First-principles data

At the rev-vdW-DF2 level, CHD* on Ir(100) (chd: 1,3-cyclohexadiene) shows a closest C(ads)–Ir(surf) contact of 2.15 angstrom and a longest C–C bond in the adsorbed species of 1.53 angstrom.